Calculated properties

DFT-r2SCAN predicts that Zn₄Ag₂Y₃ (No. 12) has a Zn–Zn nearest-neighbor distance of 2.51 angstrom, a shortest Ag–Zn bond length of 2.63 angstrom and a shortest Y–Zn bond length of 3.10 angstrom.